Computed values

* Ti-substituted wurtzite GaN (cation-site fraction 12.5%) with compensating cation vacancies (cation-site fraction 4.17%), 0 GPa, Ga40Ti6N48 quasirandom supercell, single configuration: PBEsol (remark: not checked against measurements) piezoelectric coupling coefficient kt^2 2.7 %
* Hf(NEt2)4 adsorbed on bare Cu2O(111), coverage 0.81 per nm², intact: r²SCAN+rVV10 shortest bond from adsorbate Hf to surface O 2.21 angstrom, shortest bond from adsorbate N to surface Cu 1.96 angstrom, shortest bond from adsorbate H to surface Cu 1.68 angstrom, largest change in Hf–N bond distance upon adsorption 0.247 angstrom, largest change in C–H bond distance upon adsorption 0.081 angstrom, largest change in C–N bond distance upon adsorption 0.036 angstrom
* gas-phase dissociative ionization e⁻ + GaH2(NMe2) → GaH2⁺ + NMe2 + 2 e⁻: B2GP-PLYP-D3(BJ)//ωB97X-D3(BJ) (remark: not checked against measurements) thermochemical threshold Eth(0 K) 10.47 eV
* amorphous In-Zn oxide (In:Zn = 2:1), O atom (bonded to 3 In and 1 Zn at 2.06 to 2.17 Å), defect-free, quenched sample 1: r²SCAN with semicore states (remark: such values missed their lab check; a learned potential made the glass) ¹⁷O C_Q 0.93 MHz
* monoclinic ZrO2 (P21/c), Rh on Zr's site, net spin 1 μB at charge -4 and 0 μB at charge -5, in a metastable form at charge -5: HSE06 (remark: one charge is never the lowest (negative U); it has rearranged away from the named sites; a lower electronic state was found; the host also self-traps holes; such energies were too low in their lab check) classical (Franck-Condon) emission energy for radiative hole capture at charge -5 3.66 eV
* unmodified tantalum (110), ordered monolayer of the thiol C4H10S (R-SH → RS* + ½ H2, R = butyl), 5.21 molecules per square nanometre, with 2 in the computational cell: r²SCAN+rVV10 on rev-vdW-DF2 geometries (remark: this kind of calculation missed its lab check; such changes were mostly too negative) work function change upon coating -2.78 eV
* one Cu atom on free-standing graphene with a Stone-Wales defect, where it lands: r²SCAN+rVV10 net atomic charge of Cu from Bader analysis 0.27 e, Hirshfeld atomic spin moment, Cu 0.53 Bohr magnetons, total spin magnetic moment 1 Bohr magnetons, shortest copper–carbon distance 2.03 angstrom
* the reaction RuCl2(CO)* → RuCl(CO)* + Cl* on Al-terminated RuAl(100): optB88-vdW//rev-vdW-DF2 (remark: the same calculation in rev-vdW-DF2 missed its lab check) activation barrier relative to the adsorbed reactant 0.13 eV
* gaseous HfCp2F⁻, singlet, anion of: bis(cyclopentadienyl)fluorohafnium: ωB97X-D3(BJ) center-to-ligand d_min(Hf–C) 2.404 angstrom, longest center-to-ligand Hf–C distance 2.533 angstrom, d(Hf–F) 2.012 angstrom, centroid–Hf–centroid angle of the Cp rings 138 °, Cp(centroid)–Hf–F angle 111 °
* amorphous Al2O3 on amorphous SiO2, O atom (bonded to 3 Al at 1.75 to 1.88 Å; 4.2 Å from the defect's centre; 5.3 Å into the amorphous Al2O3 from the interface) at interstitial H (charge +1; 5.1 Å into the amorphous Al2O3 from the interface) in a stack: HSE06 ΔSCF (remark: atoms' shifts narrowly missed their lab check; one small model of the interface; includes a wider rearrangement of the stack) O 1s core-level shift (CLS) referenced to the same atom in the defect-free cell 0.41 eV
* the second transition state in the aqueous cleavage of the Si-O bond of Si(OPO(OH)2)(OSiH3)2-OSiH3 (a cluster model of SiO2) by water (helped by H3PO4), 3 further explicit waters, etchant at 1 mol/L, associative path; at this point: 2 H transfers: ωB97M-V/SMD//B3LYP-D4 bond order (Wiberg) of the Si–O linkage to the departing fragment 0.69, IAO charge on the central Si atom 1.86 e, partial charge on the leaving oxygen from intrinsic atomic orbital analysis -1.00 e
* the gas-phase ion-pair formation e⁻ + IrI(CO)3 → IrI(CO)2⁻ + CO⁺ + e⁻: PBE0-D3(BJ)//ωB97X-D3(BJ) (remark: not checked against measurements) thermochemical threshold Eth(0 K) 13.44 eV
* Ta-doped 2H-WSe2 monolayer (free-standing) with Ta replacing W and a neighbouring adsorbed H atom: r²SCAN+rVV10 (remark: the same atoms are lower as another defect; such values missed their lab check) ε(0/-) − Ev 1.80 eV, Ec − ε(0/-) -0.10 eV, ε(0/-1) − E_vac -3.55 eV, ε(-/2-) − Ev 2.30 eV, Ec − ε(-/2-) -0.60 eV, ε(-1/-2) − E_vac -3.04 eV
* polar orthorhombic (Pca21) HfO2 with Al on 12.5% of the cation sites and Nb on 12.5% of the cation sites, 0 GPa, Hf24Al4Nb4O64 quasirandom supercell, single configuration: r²SCAN+rVV10 (remark: not checked against measurements) mean electronic dielectric constant 4.76
* the gas-phase dissociative electron attachment e⁻ + Hf(vinyl)Cl3 → Hf(vinyl)Cl2 + Cl⁻: ωB97M-V//ωB97X-D3(BJ) (remark: not checked against measurements) thermochemical threshold Eth(0 K) 1.66 eV
* Mo(CO)2(NO)(a) → Mo(CO)2(a) + NO(a) on the molybdenum (110) surface: optB88-vdW//rev-vdW-DF2 (remark: this method puts whole depositions too far uphill) reaction energy at infinite separation of the adsorbed species 0.02 eV
* gas-phase electron–IrHCl2 collision process yielding the IrCl2⁺ fragment ion, a neutral H atom and 2 free electrons: r²SCAN-D4//ωB97X-D3(BJ) (remark: not checked against measurements) thermochemical threshold Eth(0 K) 12.55 eV
* CH2NHC(a) → CHNHC(a) + H(a) on the Ni(111) facet: r²SCAN+rVV10//rev-vdW-DF2 (remark: the same calculation in rev-vdW-DF2 missed its lab check) activation barrier relative to the adsorbed reactant 0.75 eV
* bare Ru(0001) slab, MoCl5 adsorbed on a full inhibitor layer of butanal (bound by butanal → C4H7O* + ½ H2; 3.8 per nm²), less one molecule per cell,, supercell area of 1.57 nm²: transition-state theory on r²SCAN+rVV10 (remark: not checked against measurements; the inhibitors move aside, over an unknown barrier; with estimated vibrations) Arrhenius activation energy Ea,des for desorption of the intact molecule, T = 400 °C 4.23 eV, log10 of the attempt frequency for molecular desorption in s⁻¹ at 400 °C 18.6, log10 of the molecular desorption rate constant in s⁻¹ at 250 °C -22.2, log10 of the molecular desorption rate constant in s⁻¹ at 400 °C -13.1, log10 of the molecular desorption rate constant in s⁻¹ at 550 °C -7.3
* amorphous ternary oxide containing indium and gallium in a mole ratio of 1 to 2, O atom (bonded to 2 In and 1 Ga; 2.41 Å from the defect) at interstitial H (charge -1; as a hydroxyl; nearest metals Ga at 2.4 Å, In at 2.5 Å, In at 2.8 Å, Ga at 2.9 Å and Ga at 3.0 Å): HSE06 on r²SCAN geometries (remark: such values missed their lab check; a learned potential made the glass; it may ionize in a larger cell; metals trap two of the electrons, and in HSE06 such forms are almost never as stable as charge +1) ¹⁷O C_Q 5.53 MHz
* hexagonal GaN, oxygen interstitial defect (O_i), total spin moment of 1 μB in the +1 charge state and 0 μB in the 0 charge state: HISS (remark: the same atoms are lower as another defect; from an extrapolated curve; such barriers missed their lab check, and real ones can be far lower) classical thermal barrier for hole capture from the 1D configuration-coordinate model, starting charge state 0 0.01 eV
* one Zn atom on free-standing monolayer GaS with one S vacancy in the upper face: rev-vdW-DF2 on r²SCAN+rVV10 geometries (remark: not checked against measurements; a trap on the path costs more to leave) permeation barrier through the sheet from the upper side, relative to the adsorption site where the atom lands 1.42 eV, Ea for penetration of the sheet from below, from the landing site 1.32 eV
* cubic TaBe2 (Fd-3m, No. 227), r2SCAN-relaxed structure: LAK ballistic conductance per unit area across the (001) plane 0.461 ×10¹⁵ S/m², ballistic conductance per unit area across the (110) plane 0.477 ×10¹⁵ S/m², ballistic conductance per unit area across the (111) plane 0.493 ×10¹⁵ S/m²
* the reaction Ti(NH2)F* → TiF* + NH2* on N/Ti-terminated TiN(100): r²SCAN+rVV10//rev-vdW-DF2 (remark: the same calculation in rev-vdW-DF2 missed its lab check; the saddle is mainly another motion than the bond's breaking; the top lies below the separated reactants or products) activation barrier relative to the adsorbed reactant 2.03 eV